2H-niobium disulfide, biaxial ε∥ = +2.25%, (0001) plane by r2SCAN+D3(BJ) => average DOS within approximately ±0.2 eV of the Fermi level 0.981 states/eV per atom, E_strained − E_unstrained 14.13 meV per atom, ⟨σ∥⟩ (tension positive) 5.247 GPa
KSmS2 in #166 by DFT-r2SCAN => average DOS within approximately ±0.2 eV of the Fermi level 0.669 states/eV per atom, avg. Fermi velocity vF 0.563 10⁵ m/s, electron spin polarization in an energy window around EF 100 %, largest local magnetic moment (spin contribution) 5.153 μB